First-principles data

Task: estimate the DFT-HSE06 result for Pb3ZrSn2O9 [P4mm].
Answer: theoretical min. direct gap 3.870 eV

Task: estimate the DFT-HSE06 result for an atomically thin sheet of V2MoO8 (+1% uniaxial strain along the shortest lattice vector).
Answer: theoretical min. direct gap 3.087 eV

Q: What does DFT-HSE06 give for TiSiO4 [Cmmm, no. 65]?
A: The theoretical min. direct gap is 2.696 eV.

Q: What does HSE06@PBE give for In2Ga2Se3Te [Cm, no. 8]?
A: The theoretical min. direct gap is 0.879 eV.